Computed values

monoclinic zirconia, Y–Ge complex (Y_Zr–Ge_Zr), charge 0, spin 1/2, about C1 symmetry, nucleus: Y with 7 O at 2.16 to 2.59 Å, part of the defect, 4.55 Å from the atom with the most spin by HSE (remark: a lower, rearranged state exists; the isotropic part lacks core polarization) → ⁸⁹Y Fermi contact coupling a_iso -5.52 MHz, ⁸⁹Y dipolar hyperfine coupling constant T (A∥ = A_iso + 2T) -1.37 MHz
cubic yttrium oxide (Ia-3), O-site Cl, charge 0, spin 1/2, about C1 symmetry, nucleus: Y with 6 O at 2.24 to 2.38 Å, 3.65 Å from the atom with the most spin by PBEsol on HSE06 geometries (remark: hardly checked against measurements for such a metal; the orbital term is left out, and may be large; the isotropic part lacks core polarization) → ⁸⁹Y Fermi contact coupling a_iso -17.2 MHz, ⁸⁹Y dipolar hyperfine coupling constant T (A∥ = A_iso + 2T) -2.31 MHz
HfSiO4 (I41/amd), B on Si's site next to Y on Hf's site, charge -1, spin 1/2, about Cs symmetry, nucleus: Y with 8 O at 2.22 to 2.44 Å, part of the defect, 2.44 Å from the atom with the most spin by r2SCAN on HSE06 geometries (remark: the isotropic part lacks core polarization) → ⁸⁹Y Fermi contact coupling a_iso -11.3 MHz, ⁸⁹Y dipolar hyperfine coupling constant T (A∥ = A_iso + 2T) -3.18 MHz